Task: estimate the DFT-HSE06 result for ordered InAs0.25P0.75 in Amm2, No. 38.
Answer: calculated band gap 1.11 eV

Task: estimate the DFT-r2SCAN result for KGaTe2 in I4/mcm.
Answer: calculated band gap 1.02 eV